First-principles data

When SrLa2Se4 (I-42d) is calculated with r2SCAN meta-GGA, the energy of formation is -2.4 eV per atom. We ran r2SCAN meta-GGA on Hf3O (R-3c) and found that its energy of formation is -1.5 eV per atom.